Computed values

monoclinic HfO2 in P21/c, Na on Hf's site, net spin 1 μB at charge -2 and 0 μB at charge -3 / HSE (remark: one charge is never the lowest (negative U); from an extrapolated curve; such values missed their lab check) / relaxation energy (charge -2, from the geometry of charge -3): 1.32 eV / Huang Rhys factor (charge -2, from the geometry of charge -3): 40